Computed values

Compound & Symmetry & Theory & Incompressibility [GPa] \\
\hline
Sc$_2$OsRh & Fm-3m, #225 & DFT (r2SCAN) & 163 \\